First-principles data

* FeMnTi2 [P4/mmm]: DFT (PBEsol) ΔHf -0.38 eV atom⁻¹
* AlO6Pb2Ta [P4/mmm]: PET-OMat-S+D3(BJ) (machine-learned potential) V/N 12.3 Å^3/atom
* AlGaSc2 [Cmmm], +1.6% biaxial strain in the (100) plane: PET-OMAD-S (machine-learned potential) strain energy 3.896 meV per atom, average in-plane stress (tensile positive) 2.062 GPa
* MoO6Re [P4/mmm], -1% biaxial strain in the (001) plane: r2SCAN meta-GGA V/N 13.1 Å^3/atom